Crystal; Symmetry; System; Functional; Remark; Result
Si40C44H60 model of a-SiC:H at 42 at% H; -; reaction Si-Si + HF → Si-F + H-Si of one molecule with one Si-Si bond, local geometry of one site picked for a low-lying saddle point: 2.4 Å bond from the attacked Si (bound to 3 C, 1 Si) to the leaving Si (bound to 3 C, 1 Si, angles to the bond 96°, 101° and 118°); PBE0-D3(BJ) on r2SCAN+rVV10 geometries; "barely checked against measurements; the glass is a bond-switching model; other bonds change too; probably about 0.2 eV too low, to judge by coupled cluster on molecules"; "relative TS energy ΔETS (w.r.t. the gas-phase reactant and guest-free glass) 0.89 eV; transition-state energy above the molecule's lowest state beside the bond 1.22 eV"
Al3 N4 Y1; Cm; Ru-on-Al substitution (RuAl), atomically ordered alloy, substitution at the 2a Wyckoff site, 4 neighbouring N atoms, average site–N distance 1.95 Å; DFT (r2SCAN); -; "Bader charge on Ru for defect charge state q = +3 1.54 e; Bader charge on Ru for defect charge state q = +2 1.36 e; Bader charge on Ru for defect charge state q = +1 1.16 e; Bader charge on Ru for defect charge state q = 0 0.92 e; Bader charge on Ru for defect charge state q = -1 0.68 e"
the aqueous cleavage of the Ge-Si bond of Ge(SiH3)(OH)2-SiH3 (a cluster model of SiGe) by F⁻; -; 1 further explicit water, etchant at 1 mol/L, associative path; PBE0-D3(BJ)/SMD//B3LYP-D4; "this method missed its lab check; with so few waters the separated reactants lie too high, so the etchant seems too reactive"; "free energy of the pre-reaction complex with respect to the isolated reactants at 25 °C -6.6 kJ/mol; relative Gibbs energy of TS1 (Ge-F formation, 25 °C, separated reactants taken as zero) 12.2 kJ/mol; free-energy difference at 25 °C (first intermediate, an adduct, minus separated reactants) 2.4 kJ/mol; G(TS2) − G(separated reactants) for the Ge–Si bond-breaking step at 25 °C 81.9 kJ/mol; G_rel of intermediate 2 after bond scission and attachment of a new group to the center (25 °C, reference: separated reactants) 79.2 kJ/mol; ΔG‡ for H transfer via TS3 measured from the separated reactants at 25 °C 85.7 kJ/mol"
amorphous-phase InGaZnO4; -; "Zn atom (bonded to 4 O; to 3 O without the defect; 3.78 Å from the defect) at an O vacancy (charge +2; the missing O was bonded to 2 In and 2 Zn; nearest metals Zn at 2.2 Å, In at 2.3 Å, In at 2.4 Å, Zn at 2.5 Å and Zn at 3.4 Å)"; DFT (r2SCAN); "not checked against measurements; a learned potential made the glass; without the cell's charged background, about 0.2 eV higher per unit of positive charge; with the core hole its sign may differ"; "Zn 1s binding energy shift in the initial-state approximation, relative to the Zn mean in the pristine film 0.64 eV; initial-state Zn 1s core-level shift (CLS) from the same atom's binding energy in the pristine structure -0.18 eV"
gaseous Al(tBu)⁺; -; doublet, cation of: (tert-butyl)aluminium; ωB97X-D3(BJ); -; "Hirshfeld charge of the aluminum atom 0.65 e; tBu group charge (Hirshfeld) 0.35 e; Hirshfeld spin population on the Al atom 0.37; Hirshfeld spin population on the tert-butyl ligand 0.64"
amorphous Al2O3 with 7.2 F per nm²; -; reaction F* + HfCl4 → Cl* + HfFCl3, 1.11 nm² cell, gas at 10 Pa; transition-state theory on rev-vdW-DF2//r2SCAN+rVV10; "this method missed its lab check on sticking probabilities; a higher saddle may lie on the way; a lower path may exist; includes a rearrangement of the surface; one patch of a glass that a learned potential made; other bonds change too; the saddle may be that of another motion; the slab has a lower form; with estimated vibrations"; "log10 of the net rate per site in s⁻¹ at 150 °C, ignoring competing reactions 3.3; log10 of the net rate per site in s⁻¹ at 250 °C, ignoring competing reactions 2.6; log10 of the net rate per site in s⁻¹ at 350 °C, ignoring competing reactions 2.0; log10 of the net rate per site in s⁻¹ at 450 °C, ignoring competing reactions 1.6"
gas-phase dissociative ionization e⁻ + MgCl(NHtBu) → Mg(NHtBu) + Cl⁺ + 2 e⁻; -; -; B2GP-PLYP-D3(BJ)//ωB97X-D3(BJ); not checked against measurements; Eth (thermochemical, 0 K) 17.70 eV
Mo3Al; Pm-3n; randomly placed Mo atoms on Al sites, 6.2 per 100 lattice sites, or 25% of the Al sites; r2SCAN on PBEsol geometries; -; "approximate Al share of the projected DOS at the Fermi level 0.0 %; approximate Mo share of the projected DOS at the Fermi level 100 %"
the gas-phase dissociative ionization e⁻ + AsH2(SiMe3) → AsH2⁺ + SiMe3 + 2 e⁻; -; -; ωB97M-V//ωB97X-D3(BJ); not checked against measurements; Eth (thermochemical, 0 K) 12.30 eV
CH3OH* → CH2OH* + H* on ethylbenzene-precovered Ru(10-15) (1.8 molecules/nm²); -; 1.69 nm² cell, PhEt: ethylbenzene; harmonic transition-state theory on optB88-vdW//rev-vdW-DF2; the same calculation in rev-vdW-DF2 missed its lab check on clean surfaces' barriers; "log10 of the forward rate constant in s⁻¹ at 200 °C 7.1; log10 of the forward rate constant in s⁻¹ at 300 °C 8.0; log10 of the forward rate constant in s⁻¹ at 400 °C 8.6; log10(k_rev/s⁻¹) at 300 °C, per site at unit coverages 4.8"
a-Si:H with 10 at.% H (H12Si108 model); -; one Ar atom, transition state at the bottleneck of one cell, ring of 12 Si atoms, centered 1.52 Å from the nearest atom of the unperturbed glass, shortest contact Ar–H 2.39 Å; r2SCAN+rVV10; "a learned potential made the glass; bonds of the glass change"; "ω_harm of the guest (highest mode, fixed host) 190 cm⁻¹; ω_harm of the guest (2nd highest mode, fixed host) 170 cm⁻¹"
decomposition of surface-bound HCOOH to surface-bound CHOH and O on Ir(111) with 11.6 coadsorbed F atoms per nm²; -; 1.03 nm² of surface per periodic cell; harmonic transition-state theory on RPBE//rev-vdW-DF2; any barrier to entering the layer is left out; log10 of the reactive sticking probability at 300 °C, assuming no blocking by the layer -16.0